DFT results

At the DFT (r2SCAN) level, C-type erbium disilicate shows a magnetic moment per atom of 0.55 μB per atom. At the hybrid DFT (HSE06) level, MnZrO3 (space group R3c) shows a magnetic moment per atom of 0.00 μB per atom. According to DFT (r2SCAN), Li6Ti2VF18 (space group P-3) has a magnetic moment per atom of 0.04 μB per atom. According to revPBE, HfCoSi (space group F-43m) has a magnetic moment per atom of 0.27 μB per atom. At the DFT (PBE) level, Co9Cu5 (space group P3m1) shows a magnetic moment per atom of 1.03 μB per atom. According to DFT-LDA, SrFe2TiO6 (space group P4/mmm) (remark: doubtful) has a magnetic moment per atom of 0.49 μB per atom. According to DFT (PBEsol), KLiMn3S6 (space group C2) (at a pressure of 12 GPa) (remark: doubtful) has a magnetic moment per atom of 0.08 μB per atom. At the DFT (PBEsol) level, FeNbO4 (space group Cmmm) (spins alternating (010) planes) shows a magnetic moment per atom of 0.00 μB per atom. At the hybrid DFT (HSE06) level, a 2D sheet of VPBr (+2% equibiaxial in-plane strain) (remark: doubtful: a missing or small moment may come from starting with too little spin, or none) shows a magnetic moment per atom of 0.00 μB per atom. At the DFT (PBE) level, Cr4Ir7Ge6 (space group Im-3m) shows a magnetic moment per atom of 0.80 μB per atom. At the DFT (PBEsol) level, NaRu3Si2 (space group P6/mmm) shows a magnetic moment per atom of 0.23 μB per atom. At the HSEsol level, Sr3Fe2O5 (space group Immm) (+1% biaxial strain parallel to (001), zero out-of-plane strain) (remark: doubtful) shows a magnetic moment per atom of 0.80 μB per atom. At the DFT (PBE) level, Mn6GaBi (space group P-6m2) (uniaxial strain ε = +1.6% along [0001]) shows a magnetic moment per atom of 1.34 μB per atom. At the rSCAN level, CdI2-type vanadium dichloride (remark: not the ground state) shows a magnetic moment per atom of 1.00 μB per atom. According to revPBE, YFeO3 (space group R3c) has a magnetic moment per atom of 0.00 μB per atom. According to DFT (r2SCAN), VWS3Te (space group P3m1) (in the TaWS3Te lattice) has a magnetic moment per atom of 0.19 μB per atom.